DFT results

We ran r2SCAN meta-GGA on the F1 O7 Ta3 (131) surface in Cmmm, no. 65 (top layer half a layer of OF, then 2 O) and found that its surface energy is 0.92 J/m^2.
We ran r2SCAN meta-GGA on the (110) surface of InVO4 in Cmcm (ending in O over V and 2 O, from the bulk band edges) and found that its valence band maximum below the vacuum level is 10.42 eV.